Calculated properties

1. GdCu2O4 in I41/a: r²SCAN calculated direct gap E_g^dir 0.47 eV
2. Np2CmO6 in C2: r2SCAN+U calculated direct gap E_g^dir 0.72 eV, calculated E_g (with SOC) 0.48 eV
3. C17H22O5S in P1, no. 1: r2SCAN+rVV10 calculated direct gap E_g^dir 3.58 eV
4. Ge1 Ni1 S3 in C2/m, no. 12: HSE calculated direct gap E_g^dir 2.71 eV, calculated E_g (with SOC) 2.48 eV
5. K2MgUS4 in P2/m: HSE calculated direct gap E_g^dir 2.38 eV
6. NaTl2Rh3O8 in R3m: HSE calculated direct gap E_g^dir 0.89 eV, calculated E_g (with SOC) 0.69 eV, calculated lowest direct bandgap including spin-orbit interaction 0.90 eV
7. As1 P2 Se6 Tl1 in P2_1, no. 4: r2SCAN+rVV10 calculated direct gap E_g^dir 1.61 eV, calculated E_g (with SOC) 1.43 eV
8. ordered Mg0.5Hg0.5Te in Pmn2_1, no. 31: GW (G₀W₀@r2SCAN) calculated direct gap E_g^dir 1.58 eV, QP renormalization factor Z_VBM 0.76, Z factor at the conduction band edge 0.79, calculated E_g (with SOC) 1.39 eV, calculated lowest direct bandgap including spin-orbit interaction 1.39 eV
9. ordered Cs0.8Rb0.2F in I4/m, no. 87: HSE calculated direct gap E_g^dir 7.39 eV, calculated E_g (with SOC) 7.25 eV
10. C10H8Br4CdN2 in P21/c: HSE calculated direct gap E_g^dir 4.56 eV, calculated E_g (with SOC) 4.23 eV
11. Cu(C4H4N2)(SCN) in P2_1, no. 4: HSE calculated direct gap E_g^dir 2.50 eV, calculated E_g (with SOC) 2.50 eV
12. Na2TlSb in Fm-3m: HSE calculated direct gap E_g^dir 0.82 eV, calculated E_g (with SOC) 0.35 eV, calculated lowest direct bandgap including spin-orbit interaction 0.38 eV
13. As1 Cs1 O8 V2 in P-3, no. 147: HSE calculated direct gap E_g^dir 4.31 eV, calculated E_g (with SOC) 4.22 eV
14. K4 Pb1 Se6 Si2 in C2, no. 5: r2SCAN+rVV10 calculated direct gap E_g^dir 2.44 eV, calculated E_g (with SOC) 2.11 eV
15. Al18 Ca3 Cr1 O48 Si1 Y9 in P1, no. 1: HSE calculated direct gap E_g^dir 1.86 eV
16. NaPdF3 in P21/m: HSE calculated direct gap E_g^dir 3.16 eV, calculated E_g (with SOC) 2.81 eV